First-principles data

We ran AM05 on a neutral yttrium-site vacancy (VY) in LiYPo2 (space group R-3m) (28-atom host supercell) (remark: doubtful) and found that its total spin magnetic moment of the cell is 0.014 μ_B and its maximum spin magnetic moment on a single atom is 0.002 μ_B.

We ran PBEsol on Mg2MnCoNi4N2 (space group I4/mmm) (remark: not the ground state; doubtful: two programs disagree under PBEsol) and found that its compression modulus is 176 GPa.

When the (010) surface of La2ZnPtO6 (space group P21/c) (5.7 Å film) is calculated with vdW-DF, the calculated E_g is 0.00 eV.

When TiCo3Al2 (space group Cmmm) is calculated with PBEsol+DMFT, the maximum dynamically screened moment of a d shell in the paramagnetic state is 0.255 μ_B, the largest instantaneous d-shell magnetic moment is 1.585 μ_B and the mass enhancement factor is 1.506.

When the (001) surface of TaCuGe (space group Pnma) (7.4 Å film) is calculated with HSE06 (remark: doubtful), the work function Φ is 4.28 eV.

When Ir2Ni12CuAg (space group Cmmm) is calculated with MACE-MPA-0 (machine-learned potential), the transverse sound velocity v_t of the polycrystalline aggregate is 2.800 km s⁻¹ and the Debye characteristic temperature from elastic data is 408.4 K.

When the (001) surface of V5Se2S2 (space group C2/m) (6.4 Å film) is calculated with PBEsol, the work function Φ is 3.68 eV.

When a (10-10)-oriented NbCu2 surface (space group P6_3/mmc) (12.5 Å slab) is calculated with r2SCAN+SOC, the DOS near E_F (about ±0.2 eV) is 1.034 states/eV per atom.